We ran r²SCAN on AuAgIn2 in #156 (at 3 GPa) and found that its DOS within ~0.2 eV of EF is 0.319 states/eV per atom.
When Ta3NbW2Ru2 in Pmm2 is calculated with HSE12s, the DOS within ~0.2 eV of EF is 0.259 states/eV per atom.
When Pd7Al3 in #12 (biaxially strained by -0.8% in the (010) plane) is calculated with GGA-PBEsol, the DOS within ~0.2 eV of EF is 0.305 states/eV per atom, the E_strain is 1.260 meV atom⁻¹ and the mean biaxial stress (tension positive) is -1.784 GPa.
When NpOSe in #129 is calculated with GGA-PBEsol (remark: doubtful), the DOS within ~0.2 eV of EF is 2.015 states/eV per atom and the spin polarization near the Fermi level is 99.71 %.
We ran HSE06+D3(BJ) on HfTaSnTe6 in #156 and found that its DOS within ~0.2 eV of EF is 0.287 states/eV per atom.
We ran BEEF-vdW on Sc3HfCo4 in #47 (+1.5% equibiaxial strain in (001), other strain components zero) and found that its DOS within ~0.2 eV of EF is 0.419 states/eV per atom, its spin polarization near the Fermi level is 48.38 % and its maximum local spin moment is 0.676 Bohr magnetons.
We ran vdW-DF-cx on Ir4HgTl3 in P4/mmm (remark: doubtful) and found that its DOS within ~0.2 eV of EF is 0.515 states/eV per atom.
We ran HISS on Pd4NiAuSn2 in #47 and found that its DOS within ~0.2 eV of EF is 0.284 states/eV per atom.
We ran optB88-vdW on Cu2Sb-type MnAlGe in P4/nmm (+1% uniaxial strain along [100], other dimensions held) and found that its DOS within ~0.2 eV of EF is 0.556 states/eV per atom, its spin polarization near the Fermi level is -54.05 % and its maximum local spin moment is 1.738 Bohr magnetons. When unstrained MnAlGe (Cu2Sb type, P4/nmm) is measured, the ordered moment is 1.7 μB (for Mn, M(I) site).
When L12 YPd3 in Pm-3m is calculated with LDA, the DOS within ~0.2 eV of EF is 0.526 states/eV per atom and the average Fermi velocity is 4.298 10⁵ m/s.
We ran OFR2 on WFe3Ni4 in #139 and found that its DOS within ~0.2 eV of EF is 0.684 states/eV per atom, its spin polarization near the Fermi level is -4.35 % and its maximum local spin moment is 2.693 Bohr magnetons.
We ran HSE on InSnP in #107 and found that its DOS within ~0.2 eV of EF is 0.369 states/eV per atom and its average Fermi velocity is 11.44 10⁵ m/s.
We ran HSE on CoNi3Si4 in #146 (biaxially strained by +3% in the (11-20) plane) and found that its DOS within ~0.2 eV of EF is 0.178 states/eV per atom.
We ran HSE on Au2Ag6Bi in #71 ([100]–[001] shear strain: +1.5%) (remark: doubtful) and found that its DOS within ~0.2 eV of EF is 0.219 states/eV per atom.
When Ti3Mo2C2N3 in #160 (at 5 GPa) is calculated with r²SCAN+SOC, the DOS within ~0.2 eV of EF is 0.473 states/eV per atom.
When CoCN2 in #194 is calculated with MS2, the DOS within ~0.2 eV of EF is 0.332 states/eV per atom.